Calculated properties

crystal, space group, case, method, remark, highest optical phonon frequency at Γ [cm^-1]
Zr3C2, P-3m1, -0.75% biaxial strain in the (11-20) plane, PET-MAD-S 1.6 (machine-learned potential), without LO-TO splitting, 573
Au10CoNi, I4/mmm, -, DFT (r2SCAN), not the ground state; without LO-TO splitting, 213
Be5STe4, R3m, -1% biaxial strain in the (10-10) plane, DFT (r2SCAN), without LO-TO splitting, 599
Hg2ZnSe2Te, I-4m2, -, Stillinger-Weber (force field), without LO-TO splitting, 301
HfMoSe3Te, P3m1, on the lattice of TiMoSe3Te, r²SCAN+rVV10, without LO-TO splitting, 312
WMo3, Immm, on the lattice of TiMo3, DFT (r2SCAN), without LO-TO splitting, 271
Ni2CuAl3, P-3m1, -, PET-OMat-S (machine-learned potential), without LO-TO splitting, 330
Ba3B2Ti3O12, P-62m, +1.6% biaxial strain in the (0001) plane, DFT (PBEsol), without LO-TO splitting, 1285